| Crystal | Symmetry | Case | Theory | Remark | Result |
|---|---|---|---|---|---|
| H3CdSI3 | P1 | sheet, 1 layer | r2SCAN+rVV10 | doubtful | ionisation energy 6.14 eV |
| CsSnBi | P63mc | (11-20) surface, 9.2 Å film | vdW-DF-C09 | - | surface energy γ 0.50 J/m² |
| TiNbMo5 | Fmm2 | (100) slab, 7.9 Å slab | PBEsol | - | average DOS within approximately ±0.2 eV of the Fermi level 1.125 states/eV per atom |
| TaNb2Si6 | C222 | (001) surface, 6.6 Å film | r2SCAN | - | average DOS within approximately ±0.2 eV of the Fermi level 0.791 states/eV per atom |
| chalcopyrite zinc germanium arsenide | - | substitutional Ga impurity at the Ge site (GaGe), 1 in every 10 substituted | r2SCAN | doubtful | energy of substitution -0.31 eV |
| Sc6InN7 | R-3 | neutral missing N atom (VN) (next to 1 In and 5 Sc), 28 atoms per supercell, pure elements as reference | BLYP | doubtful: it includes the strain energy of another functional's geometry | formation energy E_f 2.65 eV |
| Ga3NPSb | P3m1 | (11-20) slab, 7.5 Å slab | HSE06 | - | theoretical E_g^dir 0.946 eV |
| AuInBi | P3m1 | - | HSE06 | doubtful | average DOS within approximately ±0.2 eV of the Fermi level 0.340 states/eV per atom |
| Co6SiGe2 | P-62m | substitutional Al impurity at the Ge site (AlGe), 1 in every 6 substituted | r2SCAN+rVV10 | doubtful: it includes the strain energy of another functional's geometry | energy of substitution -0.61 eV |
| Hf4GeC2P | P-6m2 | - | r2SCAN | - | average DOS within approximately ±0.2 eV of the Fermi level 0.291 states/eV per atom |
| Hf3Si2 | P4/mbm | substitutional As impurity at the Si site (AsSi), 1 in every 12 substituted | HSE06 | - | average DOS within approximately ±0.4 eV of the Fermi level 0.486 states/eV per atom |
| Fe3ZnAl4 | P4/mmm | neutral Al-on-Fe antisite defect (AlFe) (site 1 of 3), 32 atoms per supercell, pure elements as reference | MACE-MPA-0 (machine-learned potential) | - | formation energy E_f 1.25 eV |
| CsCaMnCl6 | C2 | - | PBEsol | without LO-TO splitting | highest optical phonon frequency at Γ 341 cm-1 |
| YScIrNi | F-43m | neutral Ni-on-Ir antisite defect (NiIr), periodic cell with 32 atoms | GAM | - | average DOS within approximately ±0.4 eV of the Fermi level 0.642 states/eV per atom |
| In7P5As2 | P1 | neutral missing P atom (VP) (site 1 of 5), periodic cell with 28 atoms | r2SCAN | - | average nearest-neighbor outward relaxation at the defect site -0.256 Å; largest displacement of a host atom 0.435 Å |
| zinc(II) oxide | F-43m | substitutional Ag impurity at the Zn site (AgZn), 1 in every 16 substituted | optB88-vdW | doubtful: it includes the strain energy of another functional's geometry | energy of substitution 3.90 eV |
| V4CuAgGa2 | Pm | - | vdW-DF2 | - | volume 15.5 Å³/atom |
| Y2Rh2Zn | Immm | (010) surface, 8.7 Å film | LDA | doubtful: it includes the strain energy of another functional's geometry | surface energy γ 1.90 J/m² |
| La2Pd2Bi | P4/mbm | - | mBEEF | - | average DOS within approximately ±0.4 eV of the Fermi level 0.595 states/eV per atom |
| BaO3 | Aea2 | - | HSEsol+SOC | - | theoretical E_g^dir 4.185 eV |
| Au3Cu7Ga4 | P-1 | neutral missing Ga atom (VGa) (next to 4 Au and 6 Cu), 28 atoms per supercell, pure elements as reference | r2SCAN+rVV10 | doubtful: it includes the strain energy of another functional's geometry | formation energy E_f 1.18 eV |
| AgIn | P6/mmm | Li substituting for Ag, 1 in 18 | PET-MAD-S 1.6 (machine-learned potential) | - | energy of substitution -0.54 eV |
| Hg3STe2 | Cmc2_1 | - | HISS | - | theoretical band gap 0.41 eV |
| potassium lanthanum sulfide | R-3m | substitutional Bi impurity at the La site (BiLa), 1 in every 7 substituted | HSE06 | - | cell length a 4.259 Å; c-axis length 22.06 Å; mean distance between the dopant and its 6 nearest neighbours 2.861 Å; relative change in volume per atom -0.961 % |